Simulation summary

Compound; Symmetry; Case; Functional; Remark; Result
amorphous In-Zn-O with In:Zn = 2:1; -; "O atom (bonded to 3 In and 1 Zn; 2.92 Å from the defect) at an O vacancy (charge +2; the missing O was bonded to 4 In; nearest metals In at 2.3 Å, In at 2.4 Å, In at 2.5 Å, In at 2.8 Å and Zn at 3.4 Å)"; r2SCAN; "such values missed their lab check; a learned potential made the glass; the sign means little, as η is near 1"; "quadrupole coupling C_Q of ¹⁷O 3.11 MHz; field-gradient asymmetry η 0.99"
polar orthorhombic (Pca21) ZrO2 with La on 3.12% of the cation sites and H on 1.56% of the anion sites; -; stress-free, one quasi-random Zr31LaO63H cell; PBEsol; not checked against measurements; "Hill bulk modulus 202 GPa; Hill shear modulus 100 GPa"
Si4O5N2 on (001) silicon; -; "N atom (bonded to 3 Si at 1.74 to 1.75 Å; 2.8 Å from the defect's centre; 1.4 Å into the amorphous Si4O5N2 from the interface) at a Si dangling bond (backed by three Si, a centre of the Pb family) with N in place of the Si (charge 0; 0.8 Å into the Si from the interface) in a stack"; r2SCAN ΔSCF on HSE06 geometries; "atoms' shifts narrowly missed their lab check; one small model of the interface"; core-level N 1s binding-energy shift (relative to the mean line inside the amorphous Si4O5N2 without the defect) -0.01 eV
gas-phase dissociative ionization e⁻ + WCl5(OSiMe3) → WCl5 + OSiMe3⁺ (rearranged) + 2 e⁻; -; -; PBE0-D3(BJ)//ωB97X-D3(BJ); not checked against measurements; thermochemical threshold energy at 0 K 9.54 eV
α-Al2O3; R-3c; Ga on Al's site next to Si on Al's site, charge +1, C1 symmetry; RPBE at r2SCAN's lattice; -; mean distance from Si to 3 O neighbours (for the defect's Si) 1.766 Å
amorphous In-Zn-O with In:Zn = 5:1; -; defect-free quenched configuration #7; LAK ΔSCF on r2SCAN geometries; "such values missed their lab check; a learned potential made the glass"; "change in the mean binding-energy difference O 1s less In 3d (relative to crystalline In2O3) -0.14 eV; change in the mean binding-energy difference O 1s less Zn 2p (relative to crystalline ZnO) -0.55 eV"
adsorbed HCO on Rh(111) with preadsorbed PF3 at 3.0 per nm²; -; in-plane cell area 1.01 nm²; optB88-vdW//rev-vdW-DF2; the same calculation in rev-vdW-DF2 missed its lab check on clean surfaces; formation energy (against CH4(g), H2O(g) and H2(g)) 1.14 eV
RhSi; Pnma, orthorhombic; palladium substitutional on silicon (Pd_{Si}); r2SCAN; -; "Bader charge of Pd -0.43 e; magnetic moment of Pd 0 μB; relaxation volume 5.1 Å³; shortest Pd-Si distance 2.43 Å; shortest Pd-Rh distance 2.61 Å"
hydroxylated hexagonal La2O3(0001) with a surface OH concentration of 10.0 × 10¹⁴ cm⁻²; -; "Al atom (in C4H10Al; bonded to 2 C, and to 2 O of the surface) of the adsorbed product of the step O-H* + AlEt3 → O-AlEt2* + C2H6, θ = 0.83 nm⁻²"; r2SCAN on r2SCAN+rVV10 geometries; "one of several forms of this termination; the surface is metastable, as it has a lower form; the product may have lower forms; a little less sure, as it converged slowly"; "Bader charge of Al (with the core hole, counting its charge) 2.56 e; adsorbate's gain of Bader electrons with the core hole (which overstates the charge transfer) 0.29"
wurtzite AlN with Mg on 25% of the cation sites and Hf on 25% of the cation sites, with the dopants filling whole columns along c; -; stress-free, Al24Mg12Hf12N48 cell, uniform polarization reversal through the layered hexagonal structure; r2SCAN; not checked against measurements; "switching barrier 60.5 meV per formula unit; energy of the reversed state relative to the start, with the dopants left in place -1.5 meV per formula unit; spontaneous polarization (half the charge switched along c) 93.7 μC/cm²"
adsorbed F atom on an isolated MoS2 monolayer (2H polytype) with both in-plane lattice constants expanded by 4%; -; -; HSE06; -; "most stable charge with Fermi level in mid gap 1 e; highest stable charge 1 e; lowest stable charge 0.00 e"
IrAl; Pm-3m, cubic; vacancy-mediated migration of copper, substituting for Al, as a complex with a vacant Al site; r2SCAN; "this method missed its lab check; the ideal crystal is unstable in this method; may not be converged with the cell's size; an upper bound"; activation energy of diffusion at a fixed vacancy concentration 2.76 eV